First-principles data

a-In-Ga-O (cation ratio In:Ga = 1:5), Ga atom (bonded to 4 O; 2.86 Å from the defect) at an O vacancy (charge 0; the missing O was bonded to 1 In and 2 Ga; nearest metals Ga at 1.4 Å, In at 2.0 Å, Ga at 2.7 Å, Ga at 2.9 Å and Ga at 3.3 Å); DFT-r2SCAN (remark: such values missed their lab check; a learned potential made the glass); gallium-71 quadrupolar coupling C_Q 26.0 MHz; quadrupole asymmetry parameter η 0.70